Computed values

Al1 Co1 Mn2 (space group F4̄3m), gold incorporated on the cobalt sublattice, 1 in 8
functional: optB88-vdW
remark: doubtful: it includes the strain energy of another functional's geometry
substitution energy E_sub: -0.73 eV